{"compound": "monoclinic ordered Sn₀.₂Ge₀.₈", "space_group": "C2/m, no. 12", "system": "(1 0 0) face, 18.2 Å layer with hydrogen surface passivation", "method": "PBE", "ionization potential [eV]": 4.34}
{"compound": "Sb₃In₂GaSe₆Te₃", "system": "nanosheet", "method": "LDA", "remark": "doubtful", "ionization potential [eV]": 4.82}
{"compound": "orthorhombic ZnSb", "space_group": "Pbca, no. 61", "system": "(0 0 1) face, film 12.1 angstroms in thickness", "method": "r2SCAN", "ionization potential [eV]": 4.70}
{"compound": "zinc-blende InP", "system": "(1 1 0) face, film 6.3 angstroms in thickness", "method": "LDA", "ionization potential [eV]": 5.42, "experiment": "ionisation energy = 5.69 eV (zincblende, (110) face, 300 K, photoemission)"}